DFT results

Calculations on CB electrons in tetragonal vanadium mononitride (I4$_{1}$md, no. 109) with r²SCAN + spin-orbit coupling (remark: The undoped crystal's own electrons and holes change the coefficient by 10 μV/K or more up to 10¹⁹ per cm³ at 300 K, up to 10²⁰ at 600 K and up to 10²¹ at 900 K, and the second set's often at heavier doping and lower temperature too. Those values, of which some even have their sign reversed, hang on the gap, and on giving electrons and holes the same relaxation time. r2SCAN usually makes a gap too narrow. HSE06 gives these bands a gap of 0.34 eV) yield a Seebeck coefficient at 300 K (doping 1e+18 per cm³) of 75 μV/K, a Seebeck coefficient at 300 K (doping 1e+19 per cm³) of -122 μV/K, a Seebeck coefficient at 300 K (doping 1e+20 per cm³) of -242 μV/K and a Seebeck coefficient at 300 K (doping 1e+21 per cm³) of -100 μV/K.
Calculations on holes in Nb2FePdSn2 (I-42d) with HSE06 + spin-orbit coupling yield a Seebeck coefficient at 300 K (doping 1e+18 per cm³) of 639 μV/K, a Seebeck coefficient at 300 K (doping 1e+19 per cm³) of 441 μV/K, a Seebeck coefficient at 300 K (doping 1e+20 per cm³) of 246 μV/K and a Seebeck coefficient at 300 K (doping 1e+21 per cm³) of 80 μV/K.
With r²SCAN + spin-orbit coupling, we obtain for p-type conduction in monoclinic zirconium tin oxide (ZrSnO$_{4}$) (C2/c, no. 15) a Seebeck coefficient at 300 K (doping 1e+18 per cm³) of 660 μV/K, a Seebeck coefficient at 300 K (doping 1e+19 per cm³) of 462 μV/K, a Seebeck coefficient at 300 K (doping 1e+20 per cm³) of 269 μV/K and a Seebeck coefficient at 300 K (doping 1e+21 per cm³) of 121 μV/K.
Calculations on p-type conduction in cubic strontium disilicide with r²SCAN + spin-orbit coupling (remark: The undoped crystal's own electrons and holes change the coefficient by 10 μV/K or more up to 10²⁰ per cm³ at 300 K, up to 10²⁰ at 600 K and up to 10²⁰ at 900 K, and the second set's often at heavier doping and lower temperature too. Those values hang on the overlap, and on giving electrons and holes the same relaxation time. r2SCAN can close a real gap. HSE06 gives these bands a gap of 0.05 eV) yield a Seebeck coefficient at 300 K (doping 1e+18 per cm³) of 45 μV/K, a Seebeck coefficient at 300 K (doping 1e+19 per cm³) of 50 μV/K, a Seebeck coefficient at 300 K (doping 1e+20 per cm³) of 76 μV/K and a Seebeck coefficient at 300 K (doping 1e+21 per cm³) of 28 μV/K.
Calculations on CB electrons in orthorhombic lanthanum yttrium oxide (Imma, no. 74) with r²SCAN + spin-orbit coupling yield a Seebeck coefficient at 300 K (doping 1e+18 per cm³) of -507 μV/K, a Seebeck coefficient at 300 K (doping 1e+19 per cm³) of -312 μV/K, a Seebeck coefficient at 300 K (doping 1e+20 per cm³) of -138 μV/K and a Seebeck coefficient at 300 K (doping 1e+21 per cm³) of -43 μV/K.
With HSE06 + spin-orbit coupling, we obtain for CB electrons in monoclinic PdP$_{2}$O$_{6}$ (C2/c, no. 15) a Seebeck coefficient at 300 K (doping 1e+18 per cm³) of -688 μV/K, a Seebeck coefficient at 300 K (doping 1e+19 per cm³) of -490 μV/K, a Seebeck coefficient at 300 K (doping 1e+20 per cm³) of -294 μV/K and a Seebeck coefficient at 300 K (doping 1e+21 per cm³) of -119 μV/K.
Calculations on p-type conduction in rhombohedral In$_{4}$CdAs$_{4}$S (R3m, no. 160) with HSE06 + spin-orbit coupling yield a Seebeck coefficient at 300 K (doping 1e+18 per cm³) of 345 μV/K, a Seebeck coefficient at 300 K (doping 1e+19 per cm³) of 157 μV/K, a Seebeck coefficient at 300 K (doping 1e+20 per cm³) of 57 μV/K and a Seebeck coefficient at 300 K (doping 1e+21 per cm³) of 25 μV/K.
With r²SCAN + spin-orbit coupling, we obtain for p-type conduction in hexagonal barium zinc germanide (BaZnGe) (P6$_{3}$/mmc, no. 194) (remark: The undoped crystal's own electrons and holes change the coefficient by 10 μV/K or more up to 10²¹ per cm³ at 300 K, up to 10²¹ at 600 K and up to 10²¹ at 900 K, and the second set's often at heavier doping and lower temperature too. Those values, of which some even have their sign reversed, hang on the overlap, and on giving electrons and holes the same relaxation time. r2SCAN can close a real gap. HSE06 gives these bands no gap) a Seebeck coefficient at 300 K (doping 1e+18 per cm³) of -2 μV/K, a Seebeck coefficient at 300 K (doping 1e+19 per cm³) of -2 μV/K, a Seebeck coefficient at 300 K (doping 1e+20 per cm³) of -2 μV/K and a Seebeck coefficient at 300 K (doping 1e+21 per cm³) of 4 μV/K.
With HSE06 + spin-orbit coupling, we obtain for holes in Ba2CaO3 (P-3m1) a Seebeck coefficient at 300 K (doping 1e+18 per cm³) of 736 μV/K, a Seebeck coefficient at 300 K (doping 1e+19 per cm³) of 538 μV/K, a Seebeck coefficient at 300 K (doping 1e+20 per cm³) of 341 μV/K and a Seebeck coefficient at 300 K (doping 1e+21 per cm³) of 162 μV/K.
With HSE06 + spin-orbit coupling, we obtain for CB electrons in tetragonal Sc$_{2}$Ag$_{2}$Sr$_{3}$O$_{5}$S$_{2}$ (I4/mmm, no. 139) a Seebeck coefficient at 300 K (doping 1e+18 per cm³) of -407 μV/K, a Seebeck coefficient at 300 K (doping 1e+19 per cm³) of -217 μV/K and a Seebeck coefficient at 300 K (doping 1e+20 per cm³) of -75 μV/K.
With HSE06 + spin-orbit coupling, we obtain for CB electrons in monoclinic CaTe$_{2}$F$_{10}$ (C2/c, no. 15) a Seebeck coefficient at 300 K (doping 1e+18 per cm³) of -621 μV/K, a Seebeck coefficient at 300 K (doping 1e+19 per cm³) of -424 μV/K, a Seebeck coefficient at 300 K (doping 1e+20 per cm³) of -232 μV/K and a Seebeck coefficient at 300 K (doping 1e+21 per cm³) of -75 μV/K.
Calculations on p-type conduction in rhombohedral indium monosulfide (R3m, no. 160) with HSE06 + spin-orbit coupling yield a Seebeck coefficient at 300 K (doping 1e+18 per cm³) of 466 μV/K, a Seebeck coefficient at 300 K (doping 1e+19 per cm³) of 271 μV/K, a Seebeck coefficient at 300 K (doping 1e+20 per cm³) of 104 μV/K and a Seebeck coefficient at 300 K (doping 1e+21 per cm³) of 25 μV/K.
With r²SCAN + spin-orbit coupling, we obtain for CB electrons in tetragonal potassium palladium hydride (K$_{3}$PdH$_{5}$) (P4/mbm, no. 127) a Seebeck coefficient at 300 K (doping 1e+18 per cm³) of -557 μV/K, a Seebeck coefficient at 300 K (doping 1e+19 per cm³) of -361 μV/K, a Seebeck coefficient at 300 K (doping 1e+20 per cm³) of -183 μV/K and a Seebeck coefficient at 300 K (doping 1e+21 per cm³) of -59 μV/K.
Calculations on p-type conduction in monoclinic AsS$_{2}$ (P2$_{1}$, no. 4) with r²SCAN + spin-orbit coupling yield a Seebeck coefficient at 300 K (doping 1e+18 per cm³) of 518 μV/K, a Seebeck coefficient at 300 K (doping 1e+19 per cm³) of 322 μV/K, a Seebeck coefficient at 300 K (doping 1e+20 per cm³) of 145 μV/K and a Seebeck coefficient at 300 K (doping 1e+21 per cm³) of 50 μV/K.
With HSE06 + spin-orbit coupling, we obtain for p-type conduction in orthorhombic cesium selenide (Cs$_{2}$Se$_{3}$) (Cmc2$_{1}$, no. 36) a Seebeck coefficient at 300 K (doping 1e+18 per cm³) of 677 μV/K, a Seebeck coefficient at 300 K (doping 1e+19 per cm³) of 479 μV/K, a Seebeck coefficient at 300 K (doping 1e+20 per cm³) of 284 μV/K and a Seebeck coefficient at 300 K (doping 1e+21 per cm³) of 108 μV/K.
With HSE06 + spin-orbit coupling, we obtain for CB electrons in trigonal MgAs$_{2}$O$_{6}$ (P$\bar{3}$1m, no. 162) a Seebeck coefficient at 300 K (doping 1e+18 per cm³) of -371 μV/K, a Seebeck coefficient at 300 K (doping 1e+19 per cm³) of -184 μV/K and a Seebeck coefficient at 300 K (doping 1e+20 per cm³) of -55 μV/K.